Calculated properties

Crystal	Space group	Theory	Shear modulus [GPa]	Young's modulus [GPa]	Poisson ratio	Density [g/cm³]	Hydrostatic bulk modulus [GPa]	Universal anisotropy index	measured
CoRuSi	P4/nmm, tetragonal	r2SCAN	84.3	225	0.33	8.53	227	1.3	-
CsCu3O2	P-3m1, trigonal	r2SCAN	10.0	25.8	0.30	4.68	20.1	0.48	-
C28H28CoN2O12	P-1	r2SCAN+rVV10	12.0	30.9	0.29	1.77	20.8	3.5	-
Ti2MnCo3	P-3m1, trigonal	r2SCAN	99.3	248	0.25	7.08	165	0.11	-
La2Ag2Ga3	C2/m, monoclinic	r2SCAN	28.5	74.9	0.31	7.46	63.6	1.3	-
LaMo6S8	R-3	r2SCAN	45.7	117	0.28	5.71	84.6	0.61	-
Rh7Sb	Fm-3m, cubic	r2SCAN	125	323	0.29	12.1	253	0.40	-
Sr2TeS	R-3m, rhombohedral	r2SCAN+rVV10	28.5	70.4	0.23	4.37	44.0	0.66	-
Ti6CN5	C2/m	r2SCAN	205	496	0.21	5.33	288	0.03	-
LaScP2	R-3m, rhombohedral	r2SCAN	53.2	132	0.24	4.41	85.9	0.41	-
CaInGa6	Pmm2, orthorhombic	r2SCAN	18.6	49.9	0.34	5.78	52.8	1.1	-
MgGa2O4	Cm	r2SCAN	95.0	244	0.29	5.31	191	0.61	MgGa2O4 (inverse spinel, Fd-3m): density = 5.33 g/cm³; MgGa2O4 (spinel, Fd-3m): bulk modulus = 192 GPa (single crystal, 298 K, calculated from measured stiffnesses)